First-principles data

With HSE06-D3(BJ)//r²SCAN+rVV10, we obtain for the reaction O-H* + HfCp(NMe2)3 → O-Hf(C5H5)(NMe2)2* + HNMe2 (HfCp(NMe2)3 = (cyclopentadienyl)tris(dimethylamido)hafnium) at a full inhibitor layer of butanoic acid (bound by nPrCOOH + OH* → C4H7O2* + H2O; 3.4 per nm²), less one molecule per cell, on a-SiO2 with an OH site density of 4.1 sites/nm² (slab cell with a surface area of 1.45 nm²) (remark: not checked against measurements; from a constrained structure, not a true saddle; one patch of a glass that a learned potential made; the slab has a lower form) a transition-state level, with the zero of energy at the separated reactants of -1.44 eV and a TS energy on the inhibited surface relative to that on the uninhibited surface, each at its best site of 0.23 eV.